According to LAK, a stack of orthorhombic Hf0.5Zr0.5O2 between W(001) electrodes with 6.0 more O per nm² (interface 2) (remark: one small model of the interface; the same calculation in HSE06 failed its lab check) has a barrier for electron emission from the metal Fermi level to the oxide conduction band edge of 1.74 eV.
According to r2SCAN+rVV10, a short-circuited metal-insulator-metal stack (metal: Mo(110), insulator: wurtzite Al0.67Sc0.33N(0001)) (6 cation planes thick, ordered alloy with zigzag chains of the rarer cation, bcc Mo strained to fit the film, abrupt single-domain model, at the interface that the polarization points away from) (remark: not checked against measurements) has an areal density of N(film)–Mo(electrode) contacts of 19.3 per nm², a min. contact length (film N to electrode Mo) of 2.07 Å, an average N(film)–Mo(electrode) bond length of 2.33 Å, an areal density of Al(film)–Mo(electrode) contacts of 13.3 per nm², a min. contact length (film Al to electrode Mo) of 2.66 Å and an average Al(film)–Mo(electrode) bond length of 2.92 Å.
According to scalar-relativistic LDA, a pair of neutral Mg and Cd atoms in vacuum (lowest electronic state found, relative to the separate atoms) (remark: not checked against measurements) has a pair potential V(r) at r = 0.5 Å of 1102.3 eV, a pair potential V(r) at r = 0.6 Å of 627.3 eV, a pair potential V(r) at r = 0.7 Å of 382.5 eV, a pair potential V(r) at r = 0.8 Å of 245.3 eV, a pair potential V(r) at r = 0.9 Å of 158.5 eV and a pair potential V(r) at r = 1 Å of 100.9 eV.
According to r2SCAN-D4//ωB97X-D3(BJ), SiCl2(CO) → SiCl(CO) + Cl (gas phase) (remark: not checked against measurements) has a BDE(0 K) of 3.44 eV.
According to r2SCAN+rVV10, initially clean β-Si3N4(10-10) with 0.8 N/nm² replaced by Cl (3 Cl per N) (1.32 nm² cell) (remark: a rebuilt layer, which a real surface needn't reach) has a back bonds broken per computational cell of 2.
According to RPBE, F impurity at the Σ7 (321)[-111] symmetric tilt grain boundary of face-centered cubic Ir (one solute atom per 0.83 nm²) (remark: only its sign in r2SCAN was checked against measurements) has a Rice-Wang change in work of separation per solute atom, solute left in its as-cleaved position (negative if embrittling) of -2.80 eV.
At the RPBE-D3//r2SCAN+rVV10 level, SnCl4 adsorption on Si(100)-2×1 with a single H on each atom of every dimer (coverage 0.85 per nm², intact) (remark: not checked against measurements; at best metastable, as a reacted form is lower in r2SCAN+rVV10) shows an adsorption energy E_ads (negative = exothermic) of -0.34 eV.
According to ωB97X-D3(BJ), gaseous MoCl4(NH2)⁺ (singlet, cation of: amidotetrachloromolybdenum) has a zero point energy (ZPE) of 0.907 eV, a lowest harmonic vibrational frequency of 60 cm-1 and a highest normal-mode frequency (harmonic) of 3676 cm-1.
At the scalar-relativistic r2SCAN level, a pair of neutral C and Mn atoms in vacuum (lowest electronic state found, positive if the Mn end is positive) shows a dipole moment at a separation of 1.4 Å of 2.06 D.
At the r2SCAN+rVV10 level, SiCl4(ads) on bare monoclinic-phase ZrO2(001) (coverage 0.93 per nm², reacted: split into SiCl3 (on O and Zr) and Cl (on Zr), 1 Si-Cl bond opened) (remark: not checked against measurements; the surface is metastable, as it has a lower form; other products may be lower) shows an energy change on reactive adsorption of the gas-phase molecule (negative if exothermic) of -3.45 eV.
At the HSE06-D3(BJ)//r2SCAN+rVV10 level, the etch step (*O)3Hf(OH) + HCl(g) → (*O)3HfCl + H2O(g) (HCl replacing OH; Hf in place of the reacting Si atom) on OH-terminated SiO2(101) (α-cristobalite, single silanols, 4.9 OH nm⁻²) (1.63 nm² cell) (remark: not checked against measurements) shows a ΣE(isolated products) − ΣE(isolated reactants) of -0.46 eV, a ΔE (separated reactants → adsorbed products) of -1.06 eV and a desorption energy of the gas-phase product of 0.60 eV.
At the harmonic transition-state theory on r2SCAN+rVV10//rev-vdW-DF2 level, the reaction MoCp(CO)2(NO)* → MoCp(CO)2* + NO* on Mo(110) precovered with 4.6 H per nm² (1.75 nm² cell) (remark: the same calculation in rev-vdW-DF2 missed its lab check on clean surfaces' barriers; only an estimate, as no saddle converged; may be too fast, as any rise to the separated fragments isn't counted) shows a log10 of the forward rate constant in s⁻¹ at 200 °C of 6.6, a log10 of the forward rate constant in s⁻¹ at 300 °C of 7.7, a log10 of the forward rate constant in s⁻¹ at 400 °C of 8.5 and a log10 of the reactive sticking probability at 300 °C, assuming no blocking by the layer of 0.0.
According to DFT-r2SCAN, Ni interstitial in hydrogenated amorphous silicon carbonitride (a-SiCN:H, 39 at.% H) (charge 0, mean over cells' lowest sites) (remark: this method missed its lab check; the glass is a bond-switching model) has a shortest Ni–X distance (X = any atom) of 1.68 Å.
According to HSE06 on r2SCAN geometries, a Ga atom (neighbours O at 1.87, 1.87 and 1.89 Å; nearest metal Ga at 3.19 Å; 1.9 Å from the defect) with the most spin in its sphere at an O vacancy (charge +1; the missing O was bonded to 1 In and 3 Ga; nearest metals Ga at 1.9 Å, Ga at 2.2 Å, Ga at 2.3 Å, In at 2.5 Å and Ga at 3.4 Å) in amorphous In-Ga-O with In:Ga = 1:5 (remark: a learned potential made the glass; this form is never the stable one in HSE06) has a local s spin magnetization inside the PAW sphere of 0.113 electrons, an atomic p spin population (PAW sphere) of 0.082 electrons and a d spin density integrated over the atom's PAW sphere of 0.013 electrons.
According to LAK on r2SCAN geometries, an O atom (bonded to 2 In, 1 Ga and 1 Zn; 3.21 Å from the defect) at an O vacancy holding one H (charge +1; as H on metal; the missing O was bonded to 2 Ga and 1 Zn; nearest metals Zn at 2.2 Å, Ga at 2.2 Å, Ga at 2.4 Å, Zn at 2.8 Å and Ga at 3.2 Å) in amorphous InGaZnO4 (remark: such values missed their lab check; a learned potential made the glass) has a NQCC C_Q for ¹⁷O of 2.04 MHz.
At the optB88-vdW//rev-vdW-DF2 level, zirconium disilicide(011) (#63) (outer planes as cut: Si2/Zr/Si/Si at depths of 0.0/0.5/0.7/1.1 Å, axes: 3.7 × 14.8 × 3.7 Å) (remark: not checked against measurements; the surface reconstructs far from this termination) shows a γ_surf (at mid-range chemical potentials) of 1.63 J/m².
According to HSE06 (partly with r2SCAN force constants) + T-matrix and Boltzmann transport, a Nb-on-Al substitution (Nb_Al) in alpha-alumina (#167) (charge -1, 3 unpaired electrons, no free-carrier scattering, 1e20 defects/cm³, averaged over directions) (remark: the same calculation in r2SCAN missed its lab check on dopants that give free carriers; the defect's scattering is probably a little low; leaves out scattering by the defect's spin or reorientation) has a lattice thermal conductivity at room temperature with defect scattering from force-constant changes only of 31.2 W m-1 K-1.
At the CCSD(T)//ωB97X-D3(BJ) level, the reaction COF2(g) + e⁻ → CF2(g) + O⁻(g) (remark: not checked against measurements) shows a minimum energy thermochemically required for the reaction at 0 K of 5.30 eV.
At the ωB97X-D3(BJ) level, gaseous WF5(NHtBu)⁻ (doublet, anion of: (tert-butylamido)pentafluorotungsten) shows a maximum F-W-N angle of 176 °.
According to binary-encounter-Bethe (BEB) theory on Hartree-Fock orbitals with an ωB97M-V threshold, gaseous Rh(hfac)(CO)2 (name: dicarbonyl(hexafluoroacetylacetonato)rhodium) (remark: not checked against measurements; Hartree-Fock's electronic state may differ from DFT's) has an electron-impact ionization rate constant (Maxwellian EEDF, T_e = 2 eV) of 3e-16 m³/s, an electron-impact ionization rate constant (Maxwellian EEDF, T_e = 3 eV) of 2.4e-15 m³/s, an electron-impact ionization rate constant (Maxwellian EEDF, T_e = 5 eV) of 1.8e-14 m³/s and an electron-impact ionization rate constant (Maxwellian EEDF, T_e = 10 eV) of 1.1e-13 m³/s.
At the HISS level, Si dangling bond with mixed Ge/O/Si backbonding near the interface of a HfO2/SiO2 stack on Si0.75Ge0.25(001) pseudomorphic to Si (0.6 Å into the Si0.75Ge0.25 from interface 1, the upper (001) face of Si0.75Ge0.25 against SiO2, total charge 0, reaction: Si-H + NH3 → Si-NH2 + H2) (remark: one path at one site in one model; the molecule starts bonded to another atom; an end point may not be fully relaxed; the path dips below its end; the products have a lower arrangement; not checked against measurements) shows an energy difference between final and initial states, E_f − E_i of 2.83 eV.
According to ωB97M(2)//PBE0-D3(BJ), the gas-phase reaction MoF5 + SiH4 → MoHF4 + SiH3F (remark: not checked against measurements) has a ΔrH(298 K) of -24.6 kJ/mol.
At the HSE06 on r2SCAN geometries level, an O atom (bonded to 4 In; 3.18 Å from the defect) at interstitial H (charge +1; as a hydroxyl; nearest metals In at 2.6 Å, Zn at 2.6 Å, In at 2.7 Å, In at 2.9 Å and In at 3.0 Å) in amorphous In-Zn-O with In:Zn = 1:1 (remark: such values missed their lab check; a learned potential made the glass; includes a lasting rearrangement of the glass) shows a NQCC C_Q for ¹⁷O of 0.88 MHz.
At the r2SCAN+rVV10 level, tetragonal (P42/nmc) Hf0.5Zr0.5O2 with Si on 6.25% of the cation sites (clamped to the polar phase's (001) plane at 0% biaxial strain, in its own lowest orientation, one quasi-random Hf15Zr15Si2O64 cell) (remark: the tetragonal cell is distorted, and is tetragonal only on average) shows a ρ of 7.950 g/cm^3 and an effective polar phonon frequency of 256 cm-1.